Simulation summary

When TiW (P21/m) is calculated with r2SCAN meta-GGA, the log moment slope with log volume is 5.13 and the hydrostatic bulk modulus is 188 GPa.

We ran r2SCAN meta-GGA on Sc₂FeIn (P4/mmm, No. 123) and found that its log moment slope with log volume is 1.31 and its hydrostatic bulk modulus is 77.3 GPa.